Calculated properties

## Mo(N(CH3)2)3 adsorbed on Mo(110)
rev-vdW-DF2 results
net charge of the adsorbed species by Bader analysis: -0.38 e
work function shift on adsorption at 1 adsorbate per 1.75 nm²: -0.92 eV
highest-frequency harmonic mode of the adsorbate: 2994 cm⁻¹

## ring-C6 adsorbed on Ni/Si-terminated NiSi(111), ring-C6: a ring of bare carbon atoms
rev-vdW-DF2 results
remark: the surface itself rearranges
net charge of the adsorbed species by Bader analysis: -3.68 e
work function shift on adsorption at 1 adsorbate per 1.16 nm²: 0.10 eV
highest-frequency harmonic mode of the adsorbate: 1273 cm⁻¹

## MoO2Cl2 adsorbed on the W(110)(2×1)-O surface with O in threefold hollows at 1/2 ML, associative (non-dissociative) adsorption at 0.88 nm⁻²
r2SCAN+rVV10 results
remark: partly dissociated, with a bond stretched by over 18%; at best metastable, as a reacted form is lower in r2SCAN+rVV10
net charge of the adsorbed species by Bader partitioning: -0.94 e
change in work function on adsorption (ΔΦ): 0.45 eV

## Rh(C2H4)2Cp adsorbed on Rh(111) precovered with 3.8 NH per nm², supercell area of 1.57 nm²
rev-vdW-DF2 results
net charge of the adsorbed species by Bader analysis: -0.05 e
ΔΦ_ads: -0.38 eV
highest-frequency harmonic mode of the adsorbate: 3106 cm⁻¹